Calculated properties

monoclinic HfO2 (P21/c), Ba on Hf's site next to C on O's site, charge +1, spin 1/2, on the O site with 3 Hf at a mean 2.08 Å, about C1 symmetry, nucleus: Hf with 7 O at 2.01 to 2.25 Å, 3.15 Å from the atom with the most spin by PBEsol on HSE06 geometries (remark: this charge is never the stable one; the isotropic part lacks core polarization) → isotropic hyperfine coupling constant of ¹⁷⁷Hf 36.8 MHz, ¹⁷⁷Hf anisotropic hyperfine parameter b (A∥ = a + 2b) 2.47 MHz
hydroxylated m-ZrO2(001) at a bridging OH coverage of 7.5 nm⁻², surface O atom (bonded to 2 Zr, and to Hf of the adsorbate; level with the adsorbate-free surface's top heavy atom; one of 2 alike) beside reacted Hf(NMe2)4 (turned into C8H26HfN4 (with H2 from the slab, on O)), coverage 0.93 per nm² by HSE06 ΔSCF on r2SCAN+rVV10 geometries (remark: its lab check passed, but had no case like this; other products may be lower) → O 1s binding energy (referenced to the vacuum level of the adsorbate-free surface, calibrated to one measured line) 534.56 eV, O 1s binding energy shift relative to the substrate peak -0.48 eV
zinc selenide (ZnSe) (F-43m), substitutional Cu on the Zn site at a perfect screw dislocation, Burgers vector 1/2⟨110⟩, line along ⟨110⟩, lowest core structure found, one defect per 16.0 Å of line by dielectric-dependent r2SCAN hybrid on r2SCAN geometries (remark: the same calculation in r2SCAN missed its lab check in Si) → binding energy to the dislocation in charge state -1 (positive = attractive) 0.25 eV
copper (Cu) (Fm-3m), Cd diffusion by exchange with a vacancy, on Cu's site, paired with a vacancy of Cu by r²SCAN (remark: this method missed its lab check on differences between solutes) → intrinsic diffusion activation energy (equilibrium vacancies) 1.71 eV, diffusion activation energy at constant vacancy concentration 0.55 eV